Calculated properties

| Formula | Case | Method | Smallest bond length d(Zn–C) [Å] | Length of the longest zinc–carbon bond [Å] | r(Zn_ads–O_surf) [Å] | Vertical distance above the highest heavy atom of the adsorbate-free surface [Å] |
|---|---|---|---|---|---|---|
| hydroxylated α-Al2O3(0001), with 15.3 bridging OH per nm² | Zn atom (bonded to 2 C, and to O of the surface) of intact adsorbed ZnEt2, coverage 0.73 per nm² | r2SCAN+rVV10 | 1.98 | 2.00 | 2.16 | 2.1 |